Computed values

r²SCAN+rVV10 run on CuEr3SiS7 (P6_3) (remark: 4f moments left out) finished: magnetic moment per atom = 0.00 Bohr magnetons per atom
DFT-r2SCAN run on SnZrO4 (P2/c) finished: electron self-trapping energy = 0.27 eV, electron polaron level below the CBM = 1.40 eV, electron self-trapping energy at a metal or metalloid site = 0.27 eV
DFT-r2SCAN run on AlIr3Pr2 (P6_3/mmc) (remark: 4f moments left out) finished: magnetic moment per atom = 0.00 Bohr magnetons per atom
DFT-r2SCAN run on CuTa2 (I4/mcm), (112) slab finished: surface energy σ = 2.68 J/m^2
HSEsol run on B8 BeSe finished: computed bandgap energy = 1.05 eV [expt.: BeSe (adamantine, F-43m): band gap 4.3 eV (300 K)]
an optimally tuned hybrid (PBE-based) run on MgHfO3 (R3c) finished: tuned SR EXX fraction = 29.6 %, quadratic spread of the Wannier function used to tune the functional = 0.99 Å²
DFT-HSE06 run on SnLa3N2 (Pmmn) finished: magnetic moment per atom = 0.00 Bohr magnetons per atom
DFT (LDA) run on TaZrC2 (R-3m) finished: surface energy of the most stable facet and termination = 1.95 J/m^2, work function of the most stable termination of the lowest-energy surface = 3.76 eV
DFT-HSE06 run on K2N2O5 (Ima2) finished: computed bandgap energy = 4.19 eV
DFT-r2SCAN run on Ni2V4O9 (P-1), (1-12) surface finished: surface energy σ = 1.22 J/m^2
DFT-r2SCAN run on ReNb7 (I4/mmm) finished: elongation of the Wulff polyhedron = 1, equilibrium crystal shape (ECS) flatness = 1.03, mean surface energy of the equilibrium morphology = 2.51 J/m^2, formation energy of a 5 nm nanoparticle = 0.229 eV atom⁻¹, sphericity Ψ of the equilibrium particle shape = 0.95, {001} Wulff area fraction = 1.7 %
DD-r²SCANH with spin-orbit coupling run on olivine-type CaYGaO4 (Pnma) finished: computed bandgap energy = 6.78 eV